Computed values

[RPBE//rev-vdW-DF2] reaction Rh(acac)(cod)* → Rh(cyclo[CH2CH2CHCHCH2CHCHCH])(acac)* + H* on Rh(100), acac: acetylacetonate, cod: 1,5-cyclooctadiene (remark: this method puts whole depositions too far uphill): ΔE of reaction with adsorbates at infinite separation = 0.14 eV